Calculated properties

We ran r2SCAN ΔSCF on r2SCAN+rVV10 geometries on a C atom (in C3H7Cl2Si; bonded to 2 H, C and Si) of reacted Si(nPr)Cl3 (split into C3H7Cl2Si (on O) and Cl (on Si)) on dried amorphous SiO2 surface with strained, exposed Si and a free OH density of 1.4 nm⁻² (adsorbed at a surface density of 0.69 × 10¹⁴ per cm²) (remark: not checked against measurements; one small patch, and a learned potential made the glass; the surface is metastable, as it has a lower form; other products may be lower) and found that its core-level C 1s binding-energy shift (relative to C bonded to 2 H, C and Si in gaseous Si(nPr)Cl3) is -0.50 eV, its initial-state part of the C 1s shift (relative to C bonded to 2 H, C and Si in gaseous Si(nPr)Cl3) is 0.12 eV and its final-state (screening) part of the C 1s shift (relative to C bonded to 2 H, C and Si in gaseous Si(nPr)Cl3) is -0.62 eV. When a C atom (in C2H6Si; bonded to 3 H and Si; one of 2 alike) of the adsorbed product of the step O-H* + O-SiMe2(NMe2)* → (O)2SiMe2* + HNMe2 (earlier: SiMe2(NMe2)2 binds at O-H and loses NMe2 as HNMe2) on hydroxylated α-Al2O3(0001), with 15.3 bridging OH per nm² (coverage 0.73 per nm²) is calculated with r2SCAN ΔSCF on r2SCAN+rVV10 geometries (remark: not checked against measurements; the product may have lower forms), the C 1s binding energy shift relative to C bonded to 3 H and one Si in gas-phase SiMe2(NMe2)2 is -1.45 eV, the initial-state component of the C 1s chemical shift with respect to C with one Si and 3 H neighbours in bis(dimethylamino)dimethylsilane vapour is -0.70 eV and the C 1s core-level shift due to final-state relaxation (reference: carbon attached to 3 H and one Si in an isolated SiMe2(NMe2)2 molecule) is -0.75 eV. We ran r2SCAN ΔSCF on r2SCAN+rVV10 geometries on a C atom (in C14H17Ru; bonded to 3 H and C) of the adsorbed product of the step Ru(EtCp)2 → C14H17Ru* + H* (Ru(EtCp)2 dissociates at a C-H bond of an ethyl's CH3) on Ru(0001)-p(2×2)-O (θ = 1/4, hcp sites) (adsorbed at a surface density of 0.99 × 10¹⁴ per cm²) (remark: not checked against measurements; the product may have lower forms) and found that its core-level C 1s binding-energy shift (relative to C bonded to 3 H and C in gaseous Ru(EtCp)2, after adding the adsorbate-free surface's work function) is -0.69 eV, its initial-state part of the C 1s shift (relative to C bonded to 3 H and C in gaseous Ru(EtCp)2, after adding the adsorbate-free surface's work function) is 0.97 eV and its final-state (screening) part of the C 1s shift (relative to C bonded to 3 H and C in gaseous Ru(EtCp)2, after adding the adsorbate-free surface's work function) is -1.66 eV. We ran r2SCAN ΔSCF on r2SCAN+rVV10 geometries on a C atom (bonded to 2 H and 2 C; one of 2 alike) of intact adsorbed tricarbonyl(1,3-cyclohexadiene)ruthenium on uncovered (110) face of molybdenum (adsorbed at a surface density of 0.89 × 10¹⁴ per cm²) (remark: not checked against measurements; a charge-transfer final state, so the main line may lie higher) and found that its core-level C 1s binding-energy shift (relative to C bonded to 2 H and 2 C in gaseous Ru(chd)(CO)3, after adding the adsorbate-free surface's work function) is -1.22 eV and its final-state (screening) part of the C 1s shift (relative to C bonded to 2 H and 2 C in gaseous Ru(chd)(CO)3, after adding the adsorbate-free surface's work function) is -1.59 eV. We ran PBEsol ΔSCF on r2SCAN+rVV10 geometries on a C atom (bonded to 3 F and C; one of 2 alike) of intact adsorbed hexafluoroacetylacetone (enol) on monoclinic HfO2(-111) fluorinated to 18.3 F atoms/nm² (adsorbed at a surface density of 0.76 × 10¹⁴ per cm²) (remark: not checked against measurements; the surface is metastable, as it has a lower form; a bond of the surface opens) and found that its C 1s core-level shift with respect to the C atom of gaseous hexafluoroacetylacetone that is bonded to 3 F and C and lies 1.32, 1.34, 1.35 and 1.54 Å from its heavy neighbours is -0.16 eV.